Relaxed structures from a DFT study of the Ga vacancy at the As core of the perfect 60° dislocation in GaAs (F-43m)

They can include metastable forms and reference structures, such as a clean host or a free molecule. Learned potentials proposed many of the starting structures, and made any amorphous part.

The defect in the dipole's cell (As288Ga287, charge -3), relaxed in r2SCAN:
575
Lattice="18.9511 -19.7375 -0.8986 22.6495 19.7375 0.508 0 0 16.0337" pbc="T T T"
As 24.813 -0.427 -0.218
As 23.013 -3.707 0.019
Ga 18.319 -2.881 0.01
Ga 25.318 -2.865 0.016
Ga 23.18 -6.168 0.145
As 16.085 -3.744 0.107
Ga 11.674 -2.842 0.133
As 20.646 -16.858 0.203
Ga 23.023 -16.022 0.205
As 23.192 -13.556 0.234
As 25.608 -10.271 0.235
Ga 20.929 -9.449 0.22
As 20.873 -6.991 0.164
As 27.957 -6.91 0.213
Ga 16.27 -6.17 0.217
As 30.345 -3.428 0.183
Ga 16.123 -16.037 0.26
As 16.278 -13.583 0.319
Ga 25.558 -12.761 0.257
Ga 18.581 -12.739 0.26
As 18.625 -10.285 0.262
Ga 27.953 -9.424 0.282
Ga 30.301 -5.975 0.288
Ga 14.074 -9.492 0.382
As 14.027 -7.078 0.387
As 11.786 -10.293 0.505
Ga 32.882 -2.732 0.497
Ga 9.505 -6.301 0.599
As 7.188 -7.015 0.71
As 9.538 -3.896 0.695
As 40.443 -0.435 0.654
As 33.528 -0.313 0.715
Ga 35.93 0.44 0.669
As 36.466 2.867 0.829
Ga 5.182 -2.847 0.867
As 5.771 -0.433 1.046
Ga 1.207 0.444 1.044
Ga 32.127 3.962 1.007
Ga 34.438 7.038 0.956
Ga 8.212 0.383 1.074
As 8.845 2.782 1.128
As 32.125 6.355 1.061
As 29.889 3.117 1.172
Ga 11.429 3.512 1.225
Ga 29.824 10.306 1.159
As 11.312 6.045 1.276
Ga 13.655 6.934 1.337
Ga 27.559 7.092 1.254
As 13.659 9.455 1.288
As 27.529 9.515 1.262
Ga 25.33 13.595 1.34
Ga 25.443 3.745 1.417
As 18.391 6.136 1.417
As 25.312 6.195 1.359
Ga 20.694 6.972 1.411
As 20.664 9.438 1.382
Ga 16.002 10.277 1.357
Ga 22.966 10.28 1.355
As 23.027 12.739 1.38
As 16.066 12.764 1.359
Ga 18.424 13.56 1.399
As 25.512 16.048 1.414
As 14.399 -0.617 1.477
As 16.221 2.798 1.463
As 23.206 2.863 1.515
Ga 18.514 3.66 1.5
As 18.63 16.023 1.455
Ga 21 16.867 1.465
Ga 16.591 0.326 1.696
Ga 23.61 0.421 1.747
As 21.358 -0.44 1.771
As 28.268 -0.35 1.784
As 19.515 -3.717 2.033
Ga 21.788 -2.879 1.995
Ga 30.281 0.882 2.02
As 26.604 -3.648 2.062
Ga 14.967 -2.874 2.134
Ga 28.953 -2.756 2.123
As 17.204 -16.884 2.25
Ga 19.537 -16.022 2.216
Ga 22.042 -12.733 2.238
As 22.094 -10.268 2.227
Ga 24.426 -9.451 2.23
As 17.418 -7.011 2.223
As 24.389 -6.975 2.166
Ga 19.696 -6.166 2.162
Ga 26.715 -6.126 2.192
As 12.726 -3.751 2.241
As 19.712 -13.564 2.256
Ga 15.179 -12.737 2.338
As 29.118 -10.301 2.309
Ga 17.484 -9.453 2.269
As 31.479 -6.879 2.321
Ga 12.849 -6.178 2.349
As 15.203 -10.304 2.367
Ga 10.637 -9.499 2.523
Ga 33.856 -6.115 2.459
As 34.026 -3.635 2.506
As 10.615 -7.096 2.578
Ga 36.458 -2.861 2.567
Ga 6.085 -6.194 2.741
As 36.995 -0.432 2.664
Ga 39.367 0.418 2.667
As 6.19 -3.763 2.837
Ga 8.496 -3.07 2.758
Ga 32.569 0.714 2.757
Ga 35.455 3.78 2.854
As 35.536 6.206 2.937
As 2.306 -0.413 3.03
As 33.164 3.077 2.978
As 9.126 -0.715 3.068
Ga 4.693 0.437 3.055
As 5.214 2.867 3.099
Ga 7.665 3.621 3.132
Ga 30.989 7.123 3.088
As 30.966 9.528 3.14
Ga 28.76 3.914 3.19
As 7.766 6.115 3.167
As 28.71 6.326 3.242
As 12.683 2.693 3.31
Ga 10.144 6.911 3.257
As 24.113 9.46 3.35
Ga 12.491 10.331 3.273
Ga 26.393 10.316 3.281
As 26.434 12.753 3.323
Ga 13.246 0.206 3.412
As 26.595 2.919 3.426
Ga 14.989 3.622 3.43
As 14.877 6.117 3.368
As 21.875 6.159 3.419
Ga 17.199 6.961 3.407
Ga 24.154 7.008 3.366
As 17.179 9.441 3.369
Ga 19.505 10.263 3.386
As 19.574 12.73 3.399
Ga 21.901 13.567 3.394
Ga 24.441 16.895 3.434
As 19.753 2.852 3.53
Ga 22.026 3.698 3.502
As 22.107 16.025 3.456
As 17.89 -0.449 3.742
Ga 20.144 0.405 3.736
Ga 27.041 0.499 3.739
As 24.813 -0.425 3.792
As 23.014 -3.705 4.026
Ga 18.327 -2.875 4.017
Ga 25.319 -2.863 4.024
As 16.101 -3.775 4.125
As 20.653 -16.859 4.209
Ga 23.032 -16.029 4.208
As 23.193 -13.561 4.241
As 25.609 -10.278 4.244
Ga 20.928 -9.448 4.228
As 20.874 -6.99 4.172
As 27.957 -6.913 4.222
Ga 16.269 -6.2 4.235
Ga 23.18 -6.166 4.154
As 30.344 -3.429 4.191
Ga 16.122 -16.037 4.266
As 16.279 -13.585 4.324
Ga 25.56 -12.77 4.267
Ga 18.58 -12.736 4.266
As 18.624 -10.282 4.268
Ga 27.954 -9.43 4.293
As 13.995 -7.027 4.341
Ga 30.301 -5.978 4.296
Ga 11.678 -3.017 4.337
Ga 14.058 -9.456 4.364
As 11.212 -0.635 4.387
As 11.779 -10.279 4.504
Ga 32.879 -2.732 4.504
Ga 9.477 -6.347 4.614
As 7.167 -7.039 4.725
As 9.493 -3.964 4.731
As 40.454 -0.436 4.658
As 33.526 -0.314 4.722
Ga 35.926 0.441 4.674
As 36.466 2.867 4.835
Ga 5.194 -2.85 4.87
Ga 1.226 0.441 5.042
Ga 32.127 3.966 5.014
Ga 34.437 7.049 4.959
As 5.761 -0.441 5.062
Ga 8.199 0.346 5.063
As 8.847 2.756 5.145
As 32.125 6.36 5.067
As 29.889 3.121 5.18
Ga 29.814 10.29 5.168
Ga 11.398 3.441 5.284
As 11.324 5.999 5.275
Ga 13.657 6.922 5.349
Ga 27.554 7.086 5.262
As 13.659 9.446 5.296
As 27.52 9.506 5.27
Ga 25.336 13.596 5.345
Ga 25.441 3.742 5.424
As 18.401 6.148 5.427
As 25.308 6.191 5.366
Ga 20.704 6.979 5.42
As 20.669 9.443 5.39
Ga 16.002 10.272 5.365
Ga 22.971 10.283 5.362
As 23.033 12.741 5.387
As 16.066 12.76 5.367
Ga 18.424 13.559 5.406
As 25.522 16.047 5.419
As 16.251 2.829 5.491
As 23.204 2.862 5.522
Ga 18.549 3.678 5.515
As 18.632 16.022 5.463
Ga 21.004 16.867 5.471
As 14.445 -0.54 5.635
Ga 16.679 0.379 5.708
As 21.353 -0.44 5.781
As 28.271 -0.349 5.792
Ga 23.608 0.42 5.756
As 19.518 -3.716 6.04
Ga 21.793 -2.879 6.003
Ga 30.283 0.884 6.026
As 26.606 -3.647 6.069
Ga 14.946 -2.924 6.104
Ga 28.955 -2.755 6.131
Ga 19.536 -16.022 6.218
Ga 22.04 -12.732 6.242
As 22.094 -10.268 6.232
Ga 24.425 -9.45 6.235
As 17.42 -7.019 6.238
As 24.39 -6.975 6.172
Ga 19.697 -6.168 6.167
Ga 26.715 -6.123 6.198
As 17.204 -16.885 6.254
As 19.71 -13.563 6.261
Ga 15.175 -12.728 6.334
As 29.122 -10.321 6.313
Ga 17.483 -9.461 6.28
As 31.477 -6.884 6.328
As 12.758 -3.863 6.345
As 15.195 -10.292 6.35
Ga 12.877 -6.271 6.387
Ga 10.636 -9.515 6.536
Ga 33.855 -6.118 6.466
As 34.024 -3.637 6.512
As 10.614 -7.116 6.591
Ga 36.455 -2.862 6.571
As 36.991 -0.433 6.666
Ga 39.361 0.418 6.665
Ga 6.078 -6.2 6.755
Ga 8.48 -3.08 6.787
Ga 32.57 0.716 6.764
As 6.175 -3.768 6.854
Ga 35.455 3.783 6.859
As 35.535 6.209 6.939
As 2.302 -0.413 7.042
As 33.164 3.079 6.984
As 9.088 -0.72 7.129
Ga 4.689 0.434 7.065
As 5.216 2.863 7.109
Ga 30.988 7.117 7.097
As 30.962 9.52 7.149
Ga 7.67 3.608 7.153
Ga 28.759 3.912 7.198
As 7.768 6.103 7.179
As 28.707 6.322 7.25
Ga 10.152 6.88 7.262
Ga 12.49 10.324 7.281
Ga 26.39 10.313 7.29
As 26.428 12.749 7.334
As 12.678 2.701 7.363
As 26.593 2.917 7.434
As 14.877 6.117 7.383
As 21.877 6.159 7.43
Ga 17.203 6.961 7.42
Ga 24.155 7.007 7.375
As 17.179 9.44 7.379
As 24.111 9.458 7.359
Ga 19.506 10.263 7.394
As 19.575 12.729 7.407
Ga 21.902 13.567 7.401
Ga 24.447 16.894 7.439
Ga 13.183 0.244 7.547
As 19.76 2.855 7.547
Ga 14.999 3.627 7.462
Ga 22.033 3.699 7.514
As 22.11 16.025 7.463
Ga 27.041 0.497 7.746
As 17.887 -0.448 7.768
As 24.813 -0.426 7.8
Ga 20.149 0.407 7.751
As 23.017 -3.707 8.033
Ga 18.338 -2.88 8.025
Ga 25.321 -2.864 8.031
As 16.099 -3.749 8.128
As 20.646 -16.858 8.212
Ga 23.024 -16.02 8.211
As 23.19 -13.555 8.244
As 25.609 -10.274 8.247
Ga 20.929 -9.451 8.234
As 20.875 -6.993 8.178
As 27.957 -6.913 8.225
Ga 16.271 -6.19 8.243
Ga 23.181 -6.169 8.16
As 30.346 -3.43 8.198
Ga 16.122 -16.036 8.269
As 16.276 -13.582 8.324
Ga 25.557 -12.765 8.272
Ga 18.58 -12.742 8.274
As 18.625 -10.288 8.277
Ga 27.954 -9.428 8.292
Ga 30.302 -5.978 8.303
Ga 14.074 -9.501 8.378
As 14.022 -7.084 8.367
Ga 11.663 -3.054 8.379
As 11.784 -10.294 8.514
Ga 32.881 -2.732 8.512
As 11.168 -0.684 8.457
Ga 9.476 -6.371 8.628
As 7.162 -7.05 8.735
As 40.434 -0.435 8.66
As 33.529 -0.313 8.729
Ga 35.93 0.441 8.682
As 9.478 -3.987 8.752
As 36.465 2.869 8.842
Ga 5.18 -2.852 8.886
Ga 1.193 0.446 9.036
Ga 32.127 3.961 9.022
Ga 34.438 7.037 8.968
As 5.73 -0.441 9.09
Ga 8.175 0.329 9.131
As 32.124 6.353 9.075
As 8.835 2.741 9.179
As 29.889 3.116 9.187
Ga 29.811 10.279 9.177
Ga 11.385 3.426 9.35
As 11.321 5.99 9.296
Ga 27.553 7.081 9.271
As 13.657 9.444 9.305
As 27.517 9.501 9.28
Ga 25.442 3.74 9.434
As 18.398 6.145 9.44
As 25.306 6.189 9.376
Ga 13.653 6.92 9.368
Ga 20.702 6.977 9.431
As 20.665 9.441 9.399
Ga 16 10.27 9.375
Ga 22.968 10.28 9.371
As 23.027 12.738 9.396
As 16.064 12.759 9.375
Ga 18.422 13.558 9.413
Ga 25.33 13.592 9.355
As 25.512 16.043 9.431
As 16.246 2.825 9.515
As 23.204 2.861 9.535
Ga 18.546 3.675 9.53
As 18.626 16.021 9.468
Ga 20.995 16.866 9.473
As 14.411 -0.53 9.719
Ga 16.665 0.371 9.738
As 21.353 -0.441 9.793
As 28.27 -0.352 9.799
Ga 23.608 0.42 9.764
As 19.526 -3.719 10.047
Ga 21.798 -2.88 10.009
Ga 30.283 0.88 10.032
As 26.606 -3.649 10.077
Ga 14.959 -2.921 10.132
Ga 28.955 -2.757 10.138
Ga 19.536 -16.025 10.227
As 22.093 -10.269 10.241
Ga 24.425 -9.451 10.242
As 17.423 -7.015 10.244
As 24.39 -6.976 10.179
Ga 19.701 -6.171 10.175
Ga 26.716 -6.127 10.205
As 17.201 -16.881 10.262
As 19.71 -13.566 10.271
Ga 15.181 -12.745 10.347
Ga 22.041 -12.733 10.252
As 29.117 -10.301 10.314
Ga 17.486 -9.46 10.286
As 31.478 -6.88 10.336
As 12.789 -3.919 10.335
As 15.206 -10.315 10.368
Ga 12.887 -6.323 10.392
Ga 10.637 -9.535 10.545
Ga 33.856 -6.115 10.475
As 34.026 -3.635 10.521
As 10.614 -7.138 10.601
Ga 36.457 -2.861 10.581
As 36.993 -0.431 10.677
Ga 39.365 0.42 10.679
Ga 6.074 -6.21 10.764
Ga 8.476 -3.101 10.81
Ga 32.57 0.714 10.772
As 6.168 -3.778 10.865
Ga 35.455 3.779 10.869
As 2.246 -0.411 11.038
Ga 4.6 0.456 11.044
As 33.164 3.077 10.994
As 35.536 6.205 10.951
As 5.195 2.872 11.111
Ga 30.987 7.108 11.105
As 9.041 -0.739 11.224
Ga 7.65 3.624 11.171
Ga 28.759 3.906 11.207
As 7.76 6.117 11.181
As 30.961 9.509 11.157
As 28.706 6.316 11.259
Ga 10.139 6.911 11.261
Ga 12.49 10.33 11.289
Ga 26.387 10.308 11.3
As 26.423 12.745 11.343
As 12.664 2.691 11.432
As 26.593 2.914 11.443
As 14.871 6.117 11.396
As 21.874 6.157 11.44
Ga 17.197 6.958 11.433
Ga 24.152 7.004 11.385
As 17.176 9.439 11.388
As 24.107 9.456 11.368
Ga 19.502 10.26 11.404
As 19.569 12.727 11.415
Ga 21.894 13.564 11.409
Ga 24.421 16.891 11.441
Ga 14.987 3.625 11.492
Ga 22.027 3.697 11.525
As 22.092 16.022 11.469
As 19.754 2.855 11.562
As 17.882 -0.449 11.787
As 24.815 -0.429 11.807
Ga 13.405 0.296 11.795
Ga 20.14 0.407 11.76
Ga 27.042 0.494 11.754
As 23.016 -3.708 12.043
Ga 18.344 -2.879 12.029
Ga 25.321 -2.866 12.04
As 16.113 -3.75 12.141
As 20.643 -16.858 12.225
Ga 23.019 -16.023 12.223
Ga 20.929 -9.451 12.244
As 20.875 -6.993 12.188
As 27.957 -6.911 12.235
Ga 23.182 -6.169 12.169
As 30.345 -3.428 12.207
Ga 16.123 -16.037 12.283
As 16.278 -13.584 12.341
As 23.19 -13.557 12.256
Ga 25.557 -12.76 12.281
Ga 18.581 -12.741 12.283
As 18.625 -10.287 12.286
As 25.607 -10.271 12.257
Ga 27.953 -9.426 12.303
Ga 16.276 -6.189 12.251
Ga 30.301 -5.976 12.311
Ga 14.079 -9.513 12.389
As 14.034 -7.1 12.379
Ga 11.711 -3.249 12.397
As 11.292 -0.859 12.412
As 11.785 -10.296 12.529
Ga 32.881 -2.731 12.521
Ga 9.469 -6.406 12.639
As 7.152 -7.067 12.742
As 40.439 -0.435 12.678
As 33.528 -0.313 12.738
Ga 35.929 0.441 12.692
As 9.469 -4.027 12.763
Ga 5.15 -2.852 12.878
As 36.466 2.867 12.852
As 5.623 -0.422 13.049
Ga 32.127 3.96 13.032
Ga 34.438 7.035 12.98
Ga 1.203 0.445 13.066
Ga 7.987 0.38 13.105
As 32.124 6.353 13.086
As 8.81 2.748 13.169
As 29.889 3.116 13.198
Ga 29.806 10.265 13.184
As 11.302 6.043 13.284
Ga 27.551 7.075 13.279
As 13.657 9.452 13.313
As 27.511 9.493 13.288
Ga 11.415 3.514 13.429
Ga 25.44 3.737 13.442
As 25.304 6.185 13.384
Ga 13.649 6.93 13.382
Ga 20.696 6.975 13.44
As 20.663 9.439 13.408
Ga 16 10.274 13.385
Ga 22.965 10.278 13.38
As 23.022 12.737 13.404
As 16.065 12.762 13.384
Ga 18.422 13.559 13.424
Ga 25.322 13.591 13.361
As 25.489 16.044 13.431
As 16.228 2.816 13.533
As 23.203 2.858 13.542
Ga 18.521 3.67 13.541
As 18.393 6.143 13.45
As 18.628 16.022 13.479
Ga 20.997 16.867 13.488
Ga 16.602 0.339 13.744
As 21.356 -0.443 13.797
As 28.27 -0.351 13.809
Ga 23.609 0.417 13.77
Ga 21.791 -2.882 14.019
As 14.336 -0.433 14.013
Ga 30.283 0.881 14.045
As 19.518 -3.718 14.061
As 26.605 -3.649 14.087
Ga 14.973 -2.817 14.102
Ga 28.955 -2.757 14.148
Ga 19.536 -16.023 14.24
As 24.389 -6.974 14.19
Ga 19.699 -6.167 14.184
Ga 26.715 -6.126 14.216
As 17.202 -16.883 14.275
As 19.711 -13.564 14.281
Ga 22.041 -12.733 14.262
As 22.094 -10.268 14.252
As 29.116 -10.298 14.329
Ga 17.484 -9.459 14.296
Ga 24.425 -9.449 14.253
As 17.422 -7.016 14.254
As 31.478 -6.877 14.345
Ga 15.18 -12.737 14.362
As 15.202 -10.305 14.391
Ga 12.906 -6.348 14.413
As 12.866 -3.957 14.361
Ga 33.856 -6.114 14.484
As 34.025 -3.634 14.53
Ga 10.637 -9.529 14.56
As 10.624 -7.131 14.614
Ga 36.457 -2.861 14.592
As 36.992 -0.432 14.688
Ga 39.363 0.419 14.693
Ga 6.054 -6.229 14.768
Ga 8.397 -3.137 14.788
Ga 32.571 0.714 14.783
As 6.109 -3.803 14.857
Ga 35.456 3.779 14.879
As 8.854 -0.748 15.048
As 11.271 -0.533 14.968
As 33.165 3.077 15.004
As 35.537 6.205 14.962
As 2.279 -0.412 15.067
Ga 4.652 0.45 15.1
As 5.196 2.873 15.127
Ga 30.987 7.112 15.116
Ga 7.645 3.626 15.158
Ga 28.759 3.91 15.216
As 7.761 6.12 15.192
As 30.962 9.514 15.168
As 28.706 6.32 15.268
Ga 10.142 6.915 15.276
Ga 12.49 10.334 15.298
Ga 26.381 10.3 15.308
As 26.408 12.733 15.35
As 12.588 2.539 15.364
As 14.861 6.092 15.397
As 21.872 6.154 15.447
Ga 17.179 6.951 15.437
Ga 24.149 7.001 15.393
As 17.174 9.436 15.396
As 24.103 9.451 15.376
Ga 19.499 10.26 15.412
As 19.571 12.727 15.425
Ga 21.897 13.566 15.42
As 26.593 2.915 15.452
Ga 14.854 3.571 15.471
Ga 22.024 3.695 15.531
As 22.101 16.024 15.482
Ga 24.433 16.894 15.461
As 19.753 2.849 15.562
As 17.894 -0.453 15.783
Ga 20.142 0.4 15.763
Ga 27.041 0.496 15.763
